DFT results

According to r²SCAN+rVV10, Sr3TaAs3O (Pnma) has an elastic constant C11 of 101 GPa, an elastic constant C12 of 24.2 GPa, an elastic constant C13 of 19.5 GPa, an elastic constant C22 of 113 GPa, an elastic constant C23 of 32.3 GPa and an elastic constant C33 of 84.6 GPa.